Simulation summary

- clean Si(001)-(2×1), reaction SnCl4(g) → SnCl3* + Cl* (dissociative adsorption; the two halves go to the two atoms of one dimer) at whichever two nearby dimer atoms give the lowest path (bare Si and bare Si), lateral cell area of 2.36 nm²: HSE06-D3(BJ)//r²SCAN+rVV10 (remark: not checked against measurements) E_rxn (product vs. separated reactants) -3.79 eV